r²SCAN+rVV10 predicts that a free-standing (-101) film of 8 cation layers cut from monoclinic (P21/c) ZrO2 (at -1.5% biaxial strain, bare) (remark: not checked against measurements) has a layer-averaged bond length for cation layer 1 (layer 1 outermost, both faces averaged) of 2.090 Å, a layer-averaged bond length for cation layer 2 (layer 1 outermost, both faces averaged) of 2.138 Å, a layer-averaged bond length for cation layer 3 (layer 1 outermost, both faces averaged) of 2.139 Å and a layer-averaged bond length for cation layer 4 (layer 1 outermost, both faces averaged) of 2.136 Å.
r²SCAN ΔSCF on HSE06 geometries predicts that an O atom (bonded to 3 Hf at 2.00 to 2.11 Å; 1.7 Å into the amorphous HfO2 from the interface) in a stack of In-terminated InAs(001) capped with HfO2 (remark: atoms' shifts narrowly missed their lab check; one small model of the interface) has a ΔE_B(O 1s) referenced to the average line position inside the a-HfO2 layer of -0.39 eV.
LC-ωPBE-D3(BJ)/SMD//B3LYP-D4 gives the aqueous oxidation of the Si-Si bond of SiH2(OH)-Si(OH)3 (a cluster model of silicon) by HO2⁻ (3 further explicit waters, etchant at 1 mol/L, multistep oxidation) (remark: this method missed its lab check) a ΔG of the reactant complex vs. separated reactants (25 °C) of -17.4 kJ/mol, a Gibbs free energy of the first transition state (Si-O bond formation and H transfer) relative to the separated reactants at 25 °C of 7.0 kJ/mol, a G(adduct intermediate) − G(separated reactants) at 25 °C of -8.2 kJ/mol, a Gibbs free energy of TS2 (Si–O formation, Si–Si and O–O cleavage, H transfer) relative to the separated reactants at 25 °C of 36.5 kJ/mol and a Gibbs free energy of the product complex relative to the separated reactants at 25 °C of -585.7 kJ/mol.
HSE06 ΔSCF gives an N atom (bonded to 3 Si at 1.66 to 1.78 Å; 2.6 Å from the defect's centre; 4.5 Å into the amorphous Si3N4 from the interface at the Ga face (0001) of GaN) at an N vacancy (charge +1; 5.5 Å into the amorphous Si3N4 from the interface at the Ga face (0001) of GaN) in a stack of GaN/Si3N4 heterostructure formed on the polar surfaces of GaN (remark: atoms' shifts narrowly missed their lab check; one small model of the interface) a N 1s chemical shift relative to the same atom in the absence of the defect of 0.04 eV.
transition-state theory on rev-vdW-DF2//r²SCAN+rVV10 predicts that the reaction N-Hf(NH2)2(NEtMe)* + NH3 → N-Hf(NH2)3* + HNEtMe (co-reactant's ligand exchange; following N-H* + Hf(NEtMe)4 → N-Hf(NEtMe)3* + HNEtMe and then N-Hf(NEtMe)3* + NH3 → N-Hf(NH2)(NEtMe)2* + HNEtMe and then N-Hf(NH2)(NEtMe)2* + NH3 → N-Hf(NH2)2(NEtMe)* + HNEtMe; the grafted Hf is bonded to one NH and one NH2 of the surface) on β-Si3N4(0001) with 6.0 NH2 and 6.0 NH per nm² (1.50 nm² cell) (remark: r2SCAN+rVV10 missed its lab check on barriers) has a log10 of the rate coefficient in s⁻¹ for crossing the barrier out of the adsorbed state at 300 °C of 6.7 and a log10 of the rate coefficient in s⁻¹ for crossing the barrier out of the adsorbed state at 400 °C of 7.6.
r²SCAN predicts that Cu3Au-type Ir3Zr (r2SCAN structure) has a Fermi velocity averaged over the Fermi surface of 6.68 ×10⁵ m/s.
HSE06 gives t-phase HfO2 (space group P42/nmc) with 6.25 cation% In and 6.25 cation% Ta (stress-free, one quasi-random Hf28In2Ta2O64 cell) (remark: not checked against measurements; the tetragonal cell is distorted, and is tetragonal only on average) a direction-averaged optical permittivity of 4.41.
PBEsol + Boltzmann transport with a constant mean free path predicts that Cu2GeS3 (Imm2) (r2SCAN structure, axes a < c < b) (remark: not checked against measurements; its Fermi surface is small, so slight doping could change this greatly; it has a gap, or nearly one, in some functional, so may be no metal) has a transverse orbital magnetoresistance ratio averaged over three axes for field times mean free path of 100 T nm of 2.7 %, a transverse orbital magnetoresistance ratio averaged over three axes for field times mean free path of 1000 T nm of 120 %, an orbital LMR at B × MFP = 100 T nm (mean of three axes) of 0.38 % and an orbital LMR at B × MFP = 1000 T nm (mean of three axes) of 4.5 %.
HSE06 on r²SCAN geometries predicts that a Ga atom (bonded to 5 O; to 4 O without the defect; 2.37 Å from the defect) at interstitial H (charge -1; as a hydroxyl; nearest metals Ga at 2.4 Å, Ga at 2.4 Å, Ga at 2.5 Å, Ga at 2.8 Å and Ga at 3.2 Å) in Ga2O3 in the amorphous state (remark: such values missed their lab check; a learned potential made the glass; metals trap two of the electrons, and in HSE06 such forms are almost never as stable as charge +1; includes a lasting rearrangement of the glass) has a NQCC C_Q for Ga-71 of 20.1 MHz.
HSE06 gives a H-for-F substitution (H_F) in fluorite CaF2 (remark: a charge may not be stable; the host's gap may be too narrow) a trap level E_t − E_v (0/-2) of 9.43 eV and a trap depth E_c − E_t (0/-2) of 0.01 eV.
LDA gives a periodic (001) heterostructure of rutile-structured TiO2 and HfO2 (7 and 1 cation planes in turn, stress-free, space group Pmna, the ideal rutile cell's axes a ≤ b) (remark: the same calculation in PBEsol on the r2SCAN+rVV10 structure missed its lab check) an aa component of the electronic dielectric tensor of 6.91, an ε_∞ along b of 6.91 and an ε_∞ along c of 8.13.
RPBE at r²SCAN's lattice predicts that a C–N defect pair (C_O–N_O) in low quartz (O2Si) (charge +1, C1 symmetry, local vibrational mode: the 2nd highest of 2, in a phonon gap) (remark: its lab check passed, but had no case like this; may lie within the host's longitudinal optical band) has a harmonic wavenumber of 884 cm-1.
transition-state theory with Eckart tunneling on ωB97M-V//ωB97X-D3(BJ) gives the gas-phase ligand exchange AlF3 + SiH2Cl2 → AlHF2 + SiHCl2F (remark: not checked against measurements) a log₁₀ of the second-order rate constant (cm³ molecule⁻¹ s⁻¹) in the infinite-pressure limit at 100 °C of -18.9, a log₁₀ of the second-order rate constant (cm³ molecule⁻¹ s⁻¹) in the infinite-pressure limit at 200 °C of -18.0, a log₁₀ of the second-order rate constant (cm³ molecule⁻¹ s⁻¹) in the infinite-pressure limit at 300 °C of -17.3 and a log₁₀ of the second-order rate constant (cm³ molecule⁻¹ s⁻¹) in the infinite-pressure limit at 400 °C of -16.9.
ωB97M-V/SMD//B3LYP-D4 with no outer waters gives the aqueous [Bi(CH3N5)(OH)(H2O)5]²⁺ ion (distorted pentagonal bipyramidal, singlet, ligand bound by 1 ring N, protonated at ring N; ligand, in any protonation state: 5-aminotetrazolate) an intrinsic atomic orbital partial charge on bismuth of 1.76 e, an intrinsic atomic orbital charge on the 5-aminotetrazolate ligand of 0.22 e, an IAO partial charge of the OH ligand of -0.52 e, a mean IAO partial charge on the H₂O ligands of 0.11 e and an IAO charge on the most positive H of 0.433 e.
r²SCAN predicts that an O atom (bonded to 1 Ga and 3 Zn; to 1 Ga and 2 Zn without the defect; 2.42 Å from the defect) at interstitial H (charge -1; as H on metal; nearest metals Zn at 1.7 Å, Zn at 1.8 Å, Ga at 2.2 Å, Zn at 2.9 Å and Zn at 3.1 Å) in amorphous In-Ga-Zn oxide (In:Ga:Zn = 1:1:2) (remark: such values missed their lab check; a learned potential made the glass; usually not the lowest form at this charge; includes a lasting rearrangement of the glass) has a ¹⁷O C_Q of 2.18 MHz and an electric field gradient asymmetry parameter of 0.45.
r²SCAN predicts that nitrogen vacancy near the Si4O5N2/Si(001) interface (2.1 Å into the amorphous Si4O5N2 from interface 1, at a site bonded to 3 Si) (remark: one site in one model; the defect moves or rebonds away from this site; includes a wider rearrangement of the stack; not converged with the cell's size; the same calculation in HSE06 missed its lab check) has a Hubbard U of the defect level, U_eff, with q = 0 as the middle charge state of 0.27 eV.